Calculated properties

1. barium strontium silver oxide (BaSrAg2O8) [P1, no. 1]: evGW0@PBEsol theoretical band gap 2.18 eV
2. W4Nb3ReSn4 [Amm2]: HSE theoretical band gap 0.00 eV
3. Li-La-Pd compound LiLaPd [P-62m, no. 189]: r²SCAN theoretical band gap 0.00 eV
4. barium manganese nickel phosphide (BaMnNiP2) [I-4m2, no. 119], strained +4.5% in shear between [001] and [100]: HSE theoretical band gap 0.00 eV